Calculated properties

formula & case & theory & remark & result \\
\hline
pristine copper (100) substrate & C atom (bonded to H, O and 2 C) of intact adsorbed iPrOH, coverage 0.99 × 10¹⁴ cm⁻² & RPBE ΔSCF on r2SCAN+rVV10 geometries & - & C 1s core-level binding energy (CLBE, Fermi-level reference, aligned to one measured peak) 286.80 eV \\
pristine iridium (111) substrate & C atom (in C11H10Co2O5; bonded to O and Co; one of 3 alike) of the adsorbed product of the step CCTBA → CO* + C11H10Co2O5* (CCTBA dissociates at its Co-C bond), coverage 0.98 × 10¹⁴ cm⁻² & r2SCAN ΔSCF on r2SCAN+rVV10 geometries & its lab check passed, but had no case like this; the product may have lower forms; a charge-transfer final state, so the main line may lie higher & C 1s core-level binding energy (CLBE, Fermi-level reference, aligned to one measured peak) 286.20 eV \\
pristine molybdenum (110) substrate & C atom (bonded to 3 H and C; one of 3 alike) of intact adsorbed (3-aminopropyl)triethoxysilane, coverage 0.65 × 10¹⁴ cm⁻² & r2SCAN ΔSCF on r2SCAN+rVV10 geometries & its lab check passed, but had no case like this; the hole is probably overscreened in this small cell & C 1s core-level binding energy (CLBE, Fermi-level reference, aligned to one measured peak) 285.70 eV \\
bare, unpassivated ($\bar{1}$11) surface of the monoclinic polymorph of ZrO$_{2}$ & C atom (bonded to 3 H and N; one of 3 alike) of intact adsorbed NMe3, coverage 0.75 × 10¹⁴ cm⁻² & r2SCAN ΔSCF on r2SCAN+rVV10 geometries & its lab check passed, but had no case like this & C 1s binding energy (referenced to the vacuum level of the adsorbate-free surface, calibrated to one measured line) 291.13 eV \\
hydroxylated (001) surface of monoclinic HfO$_{2}$ with 7.6 bridging OH groups per nm² & C atom (bonded to H and 2 O) of intact adsorbed HCOOH, coverage 0.95 × 10¹⁴ cm⁻² & PBEsol ΔSCF on r2SCAN+rVV10 geometries & its lab check passed, but had no case like this; at best metastable, as a reacted form is lower; less sure, as electrons probably drifted into a level that the hole pulls down & C 1s binding energy (referenced to the vacuum level of the adsorbate-free surface, calibrated to one measured line) 294.31 eV \\
F–Si(100)(2×1) with one Si–F bond per dimer atom & C atom (bonded to 3 H and Al; one of 2 alike) of intact adsorbed AlMe2(OiPr), coverage 0.85 × 10¹⁴ cm⁻² & HSE06 ΔSCF on r2SCAN+rVV10 geometries & its lab check passed, but had no case like this; at best metastable, as a reacted form is lower & C 1s binding energy (referenced to the vacuum level of the adsorbate-free surface, calibrated to one measured line) 289.73 eV \\
pristine tantalum (110) substrate & C atom (bonded to O and 2 C, and to Ta of the surface) of intact adsorbed acetylacetone (enol), coverage 0.81 × 10¹⁴ cm⁻² & RPBE ΔSCF on r2SCAN+rVV10 geometries & its lab check passed, but had no case like this & C 1s core-level binding energy (CLBE, Fermi-level reference, aligned to one measured peak) 285.53 eV \\
Si$_{0.5}$Ge$_{0.5}$(100)-(2×1) with the dangling bond of every dimer atom saturated by one H & C atom (in C6H18N3Sn; bonded to 3 H and N; one of 6 alike) of the adsorbed product of the step Si-H* + Sn(NMe2)4 → Si-Sn(NMe2)3* + HNMe2, coverage 0.82 × 10¹⁴ cm⁻² & PBEsol ΔSCF on r2SCAN+rVV10 geometries & its lab check passed, but had no case like this; one random arrangement of the alloy; the product may have lower forms & C 1s binding energy (referenced to the vacuum level of the adsorbate-free surface, calibrated to one measured line) 289.81 eV \\